Calculated properties

NiSn in P6₃/mmc, No. 194 was studied in DFT-r2SCAN, where its states at the Fermi level equals 0.48 per eV per atom.

CCoY₂ in Immm, No. 71 was studied in r2SCAN+rVV10, where its mean Bader charge (Y) equals 1.12 e, its mean Bader charge (Co) equals -0.49 e and its mean Bader charge (C) equals -1.75 e.

Within DFT-r2SCAN, RbSe₄SrV in P2₁/m, No. 11 is found to have a r2SCAN gap without the coupling of 1.24 eV.

BaC₂Fe₂ in I4/mmm, No. 139 was studied in DFT-r2SCAN, where its log moment slope with log volume equals 3.11 and its hydrostatic bulk modulus equals 97.6 GPa.

I₄O₁₂Ti in P1̄, No. 2 was studied in DFT-r2SCAN, where its mean Bader basin volume (Ti) equals 6.9 Å³, its mean Bader basin volume (I) equals 16.6 Å³ and its mean Bader basin volume (O) equals 15.6 Å³.

AgSc₂Y in Immm, No. 71 was studied in DFT-r2SCAN, where its plasma frequency equals 3.01 eV, its rms Fermi velocity equals 2.55 ×10⁵ m/s, its resistivity times mean free path equals 15.7 ×10⁻¹⁶ Ω m², its lowest plasma frequency equals 2.60 eV, its highest plasma frequency equals 3.47 eV and its resistivity times mean free path along best axis equals 14.0 ×10⁻¹⁶ Ω m².

Within DFT-r2SCAN, Cr₃KS₅ in C2/m, No. 12 is found to have an electron density of states mass of 2.7 m_e, an effective density of conduction states at 300 K of 1.1e+20 per cm³, a distance to the next conduction band of its spin of 0.04 eV, a hole mass of 5.4 m_e, a hole density of states mass of 5.7 m_e and an effective density of valence states at 300 K of 3.4e+20 per cm³.

CoPd₂Pt₅ in I4/mmm, No. 139 was studied in DFT-r2SCAN, where its mean Bader basin volume (Co) equals 9.6 Å³, its mean Bader basin volume (Pd) equals 14.2 Å³ and its mean Bader basin volume (Pt) equals 16.1 Å³.

Ca6Ag2Zn in Fmmm was studied in DFT-r2SCAN, where its states at the Fermi level per eV per atom of its element (Ca 3d) equals 0.75, its states at the Fermi level per eV per atom of its element (Ag 4d) equals 0.039 and its states at the Fermi level per eV per atom of its element (Zn 3d) equals 0.005.

K₃Mg₂PaSe₆ in C2/m, No. 12 was studied in r2SCAN + spin-orbit coupling, where its valence spin splitting equals 0.00 meV, its valence spin splitting coefficient α equals 0.00 eV Å, its conduction spin splitting equals 0.00 meV and its conduction spin splitting coefficient α equals 0.00 eV Å.

MnNa₃Sb₂Se₆ in C2/m, No. 12 was studied in DFT-r2SCAN, where its plasma frequency equals 1.80 eV, its rms Fermi velocity equals 2.55 ×10⁵ m/s, its resistivity times mean free path equals 41.5 ×10⁻¹⁶ Ω m², its lowest plasma frequency equals 1.03 eV, its highest plasma frequency equals 2.08 eV and its resistivity times mean free path along best axis equals 31.8 ×10⁻¹⁶ Ω m².

Within DFT-r2SCAN, Ni₄Rh₄Zn in I4/mmm, No. 139 is found to have a calculated band gap of 0.00 eV.